{"formula": "At1 K1 O6 Sr2", "sg": "R-3", "xc": "r²SCAN shifted to the HSE06 gap", "onset of direct absorption at 1 per μm [eV]": 3.63, "calculated onset above band gap [eV]": 0.54, "onset of direct absorption at 10 per μm [eV]": 4.23, "direct absorption at 589 nm [per μm]": 0.00, "efficiency of an ideal solar cell 0.5 μm thick by direct absorption [%]": 0.7}
{"formula": "B5 F3 Ga6 O15", "sg": "P6_3/m", "xc": "r²SCAN shifted to the HSE06 gap", "onset of direct absorption at 1 per μm [eV]": 7.27, "calculated onset above band gap [eV]": 0.65, "onset of direct absorption at 10 per μm [eV]": 8.07, "direct absorption at 589 nm [per μm]": 0.00, "efficiency of an ideal solar cell 0.5 μm thick by direct absorption [%]": 0.0}
{"formula": "C11H12N2O", "sg": "P2_1", "xc": "r²SCAN+rVV10 shifted to the HSE06 gap", "onset of direct absorption at 1 per μm [eV]": 4.51, "calculated onset above band gap [eV]": 0.02, "onset of direct absorption at 10 per μm [eV]": 4.67, "direct absorption at 589 nm [per μm]": 0.00, "efficiency of an ideal solar cell 0.5 μm thick by direct absorption [%]": 0.0}
{"formula": "C14H15ClN2O2S", "sg": "P-1", "xc": "r²SCAN+rVV10 shifted to the HSE06 gap", "onset of direct absorption at 1 per μm [eV]": 3.86, "calculated onset above band gap [eV]": 0.09, "onset of direct absorption at 10 per μm [eV]": 3.87, "direct absorption at 589 nm [per μm]": 0.00, "efficiency of an ideal solar cell 0.5 μm thick by direct absorption [%]": 0.1}
{"formula": "C14H10Au2CuN6", "sg": "P2_1/c", "xc": "r²SCAN+rVV10 shifted to the HSE06 gap", "onset of direct absorption at 1 per μm [eV]": 4.58, "calculated onset above band gap [eV]": 0.61, "onset of direct absorption at 10 per μm [eV]": 5.80, "direct absorption at 589 nm [per μm]": 0.00, "efficiency of an ideal solar cell 0.5 μm thick by direct absorption [%]": 0.0}
{"formula": "C12H12AgK5N2O22S4", "sg": "P-1", "xc": "r²SCAN+rVV10 shifted to the HSE06 gap", "onset of direct absorption at 1 per μm [eV]": 2.86, "calculated onset above band gap [eV]": 0.00, "onset of direct absorption at 10 per μm [eV]": 2.87, "direct absorption at 589 nm [per μm]": 0.00, "efficiency of an ideal solar cell 0.5 μm thick by direct absorption [%]": 5.2}
{"formula": "Cr1 La1 O6 W1", "sg": "P-31c", "xc": "r²SCAN+U shifted to the HSE06 gap", "onset of direct absorption at 1 per μm [eV]": 3.90, "calculated onset above band gap [eV]": 0.20, "onset of direct absorption at 10 per μm [eV]": 4.00, "direct absorption at 589 nm [per μm]": 0.00, "efficiency of an ideal solar cell 0.5 μm thick by direct absorption [%]": 0.1}
{"formula": "Sr3TeSe2", "sg": "Immm", "xc": "r²SCAN+rVV10 shifted to the HSE06 gap", "onset of direct absorption at 1 per μm [eV]": 3.20, "calculated onset above band gap [eV]": 0.54, "onset of direct absorption at 10 per μm [eV]": 3.58, "direct absorption at 589 nm [per μm]": 0.00, "efficiency of an ideal solar cell 0.5 μm thick by direct absorption [%]": 2.3}
{"formula": "Br6 K4 Mg1", "sg": "R-3c", "xc": "r²SCAN+rVV10 shifted to the HSE06 gap", "onset of direct absorption at 1 per μm [eV]": 5.46, "calculated onset above band gap [eV]": 0.07, "onset of direct absorption at 10 per μm [eV]": 6.22, "direct absorption at 589 nm [per μm]": 0.00, "efficiency of an ideal solar cell 0.5 μm thick by direct absorption [%]": 0.0}
{"formula": "perovskite NaVF3", "xc": "r²SCAN+U shifted to the HSE06 gap", "onset of direct absorption at 1 per μm [eV]": 4.94, "calculated onset above band gap [eV]": 1.35, "onset of direct absorption at 10 per μm [eV]": 5.95, "direct absorption at 589 nm [per μm]": 0.00, "efficiency of an ideal solar cell 0.5 μm thick by direct absorption [%]": 0.0}
{"formula": "I6 Li3 Sc1", "sg": "C2", "xc": "r²SCAN+rVV10 shifted to the HSE06 gap", "onset of direct absorption at 1 per μm [eV]": 3.49, "calculated onset above band gap [eV]": 0.13, "onset of direct absorption at 10 per μm [eV]": 3.60, "direct absorption at 589 nm [per μm]": 0.00, "efficiency of an ideal solar cell 0.5 μm thick by direct absorption [%]": 1.3}
{"formula": "C14H12MnN6O6", "sg": "P2_1/c", "xc": "r²SCAN+rVV10 shifted to the HSE06 gap", "onset of direct absorption at 1 per μm [eV]": 3.43, "calculated onset above band gap [eV]": 0.43, "onset of direct absorption at 10 per μm [eV]": 4.12, "direct absorption at 589 nm [per μm]": 0.00, "efficiency of an ideal solar cell 0.5 μm thick by direct absorption [%]": 1.0}